DFT results

the reaction Rh(acac)(cod)* → Rh(CH3C(O)CHC(CH2)O)(cod)* + H* on Rh(211) precovered with 7.9 NH per nm², 1.78 nm² cell, acac: acetylacetonate, cod: 1,5-cyclooctadiene
functional: harmonic transition-state theory on r²SCAN+rVV10//rev-vdW-DF2
remark: the same calculation in rev-vdW-DF2 missed its lab check on clean surfaces' barriers; the slab's lower magnetic state isn't used; may be too fast, as any rise to the separated fragments isn't counted
log10 kf(200 °C) in s⁻¹: 1.3
log10 kf(300 °C) in s⁻¹: 3.1
log10 kf(400 °C) in s⁻¹: 4.4

acac-release step BHOC(CH3)(CHC(CH3)(O))* ⟶ acac* + BH* at the Ir(100) surface, acac: acetylacetonate
functional: harmonic transition-state theory on rev-vdW-DF2
remark: this method missed its lab check on barriers
log10 kf(200 °C) in s⁻¹: 5.8
log10 kf(300 °C) in s⁻¹: 7.1
log10 kf(400 °C) in s⁻¹: 7.9
log10(k_rev/s⁻¹) at 300 °C, per site at unit coverages: 3.1